Calculated properties

## non-crystalline HfO₂ with 6.7 surface OH groups per square nanometer, HfCl4 adsorbed on a full inhibitor layer of pinacolborane (bound by HBpin + H* → BC6H12O2* + H2; 3.3 per nm²), cell footprint 1.19 nm², gas pressure set to 10 Pa
transition-state theory on rev-vdW-DF2//r2SCAN+rVV10 results
remark: not checked against measurements; one patch of a glass that a learned potential made; with estimated vibrations
log10(equilibrium coverage) of the molecularly adsorbed species at 250 °C, as a fraction of sites and with reactions neglected: -9.7

## F-terminated TiN(111) (a full F monolayer on the sites of the next N layer), tetrakis(dimethylamido)hafnium adsorbed, cell footprint 0.93 nm², gas pressure set to 10 Pa
transition-state theory on optB88-vdW//r2SCAN+rVV10 results
remark: not checked against measurements
log10(equilibrium coverage) of the molecularly adsorbed species at 250 °C, as a fraction of sites and with reactions neglected: -7.8

## bare W(110), bis(acetylacetonato)dioxomolybdenum adsorbed on a full inhibitor layer of butanethiol (bound by BuSH → C4H9S* + ½ H2; 6.1 per nm²), less one molecule per cell,, 1.48 nm² cell, gas at 10 Pa
transition-state theory on rev-vdW-DF2//r2SCAN+rVV10 results
remark: not checked against measurements; the reference layer relaxed to a lower form; with estimated vibrations
log10(equilibrium coverage) of the molecularly adsorbed species at 250 °C, as a fraction of sites and with reactions neglected: -7.8

## amorphous SiO₂ with an OH density of 4.1 per nm², holding the product of O-H* + WCl₅ → O-WCl₄* + HCl, H2 adsorbed, cell footprint 1.45 nm², gas pressure set to 10 Pa
transition-state theory on optB88-vdW//r2SCAN+rVV10 results
remark: not checked against measurements; one patch of a glass that a learned potential made; the precursor's own reaction is doubtful; the slab has a lower form
log10(equilibrium coverage) of the molecularly adsorbed species at 250 °C, as a fraction of sites and with reactions neglected: -7.3